compound & symmetry & system & method & remark & result \\
\hline
wolframite InTaO$_4$ & P2/c & -3% uniaxial strain along [100] & PBEsol & - & maximum distance from In to its first-shell neighbors 2.216 Å; mean ε$_{trans}$ 1.187 % \\
IrIn$_2$ & Fddd & -1.5% uniaxial strain along [100] & r2SCAN & doubtful: the result may have an error that comes from the set-up or the analysis & maximum distance from In to its first-shell neighbors 3.155 Å \\